Computed values

With PBE+D3(BJ), we obtain for ordered In0.5Ga0.5S (R3m, No. 160) a stiffness matrix element C13 of 12.28 GPa, a stiffness matrix element C33 of 38.05 GPa, a stiffness matrix element C44 of 10.38 GPa and a Poisson's ratio (Hill) of 0.255. Calculations on a substitutional C impurity at the N site (site 3 of 6) in Y4InAlN6 (P3m1, No. 156) (16.7% C doping) with GGA-PBEsol (remark: doubtful: the moment doesn't fit the electron count, so bands are partly filled on this k-mesh) yield a calculated gap between the highest occupied and lowest unoccupied levels of 0.000 eV.